1. Zn2Ni3Hf (P-3m1, trigonal), Cd(Zn) center (next to 3 Hf, 8 Ni and 3 Zn), substituted fraction x = 1/12: DFT-PBEsol substitution energy E_sub 0.68 eV
2. Cd2Hg2S3Te (Pm), Ga substituting for Hg (next to 3 S and 1 Te), 1 in 8: DFT-PBEsol (remark: doubtful) substitution energy E_sub -0.19 eV
3. Ba3Zn2P4 (C2/m), In substituting for Zn, 1 in 8: vdW-DF2 (remark: doubtful: it includes the strain energy of another functional's geometry) substitution energy E_sub 0.66 eV
4. Cs3TeO4F (P-43m, cubic), As(O) center, substituted fraction x = 1/16: DFT (r2SCAN) mean dopant–nearest-neighbour distance 2.122 Å, per-atom volume change ΔV/V0 1.607 %
5. Cs2PdS2 (Immm), Cl substituting for S, 1 in 14: GW (G0W0@r2SCAN) theoretical widest band gap in the vicinity of the Fermi level 1.589 eV, theoretical HOMO-LUMO gap 1.589 eV
6. AgAuSc (P4/mmm, tetragonal), (110) face, film thickness 9.9 Å: DFT (r2SCAN) vacuum work function 4.09 eV
7. SnPbSSe (P2/m, monoclinic): hybrid DFT (HSE06) theoretical HOMO-LUMO gap 0.089 eV
8. ZnCuHf (P-6m2, hexagonal), neutral Zn(Cu) center, supercell size: 36 atoms, reference: pure elements: DFT-PBEsol formation energy E_f -0.07 eV